With DFT-r2SCAN, we obtain for Zr2Ni (1 0 1) (space group I4/mcm) (8.0 Å thick) (remark: doubtful: it includes the strain energy of another functional's geometry) a surface energy of 1.8 J/m².
With revPBE+D3(BJ), we obtain for a sheet of InAlS3 (space group Cm) (1 layer) (remark: doubtful) an electron affinity of 5.0 eV.
Calculations on TiSnS4 (space group C2/m) with DFT (LDA) yield an E_f of -1.0 eV per atom.
Calculations on WTiO4 (space group I-4m2) with DFT-PBEsol yield an E_f of -2.5 eV per atom.
With DFT-r2SCAN, we obtain for 6H-ZnS (10-10) (10.8 Å thick) (remark: doubtful: it includes the strain energy of another functional's geometry) a surface energy of 0.9 J/m².
Calculations on ordered GaSe0.75S0.25 (space group P3m1) with DFT-HSE06 yield a calculated maximum gap around the Fermi energy of 1.787 eV and a calculated energy gap between occupied and unoccupied states of 1.787 eV.
With DFT-PBEsol, we obtain for TiTaAl4 (0 1 0) (space group Amm2) (3.9 Å thick) an electronic DOS in a window of about ±0.2 eV centered on the Fermi energy of 0.690 states/eV per atom.
With DFT-PBEsol, we obtain for LaYO3 (11-20) (space group P3m1) (3.8 Å thick) a calculated direct gap E_g,dir of 3.181 eV.
Calculations on Li8PNH2 (space group I-4) with B3LYP yield a calculated electronic band gap of 2.9 eV.
Calculations on a neutral Y interstitial in LaY3N4 (space group Cmmm) (32-atom cell, from the pure elements) with DFT-PBEsol yield an E_f of 4.6 eV.
Calculations on the (11-20) surface of AlB3N4 (space group P3m1) (6.8 Å film) with DFT-PBE yield an electron affinity of 3.1 eV.
With DFT-PBEsol, we obtain for BaSrRuO4 (1 0 0) (space group I4mm) (9.7 Å thick) a ⟨d_NN⟩ of 2.150 Å, a distance between the top and bottom atomic planes of the slab of 8.062 Å and a minimum nearest-neighbour distance of 1.887 Å.
Calculations on bcc Fe (0 0 1) (11.2 Å thick) with DFT-PBEsol yield a surface energy of 3.0 J/m². As measured, Fe (Im-3m) has a mean surface energy of 2.1 J/m² (generally measured just below the melting point).
Calculations on the point defect V_Se^× (site 1 of 5) in Hf3SSe5 (space group Cm) (27-atom cell, chemical potentials of the pure elements) with PET-OMAD-S+D3(BJ) (machine-learned potential) yield an E_f of 3.3 eV.
Calculations on the (110) surface of zinc-blende GaN (space group F-43m) (4.8 Å film) with DFT-r2SCAN (remark: doubtful: it includes the strain energy of another functional's geometry) yield a surface energy of 2.1 J/m².
With rev-vdW-DF2, we obtain for an atomically thin sheet of orthorhombic WTe2 (layer count 2) an electronic DOS in a window of about ±0.2 eV centered on the Fermi energy of 0.183 states/eV per atom.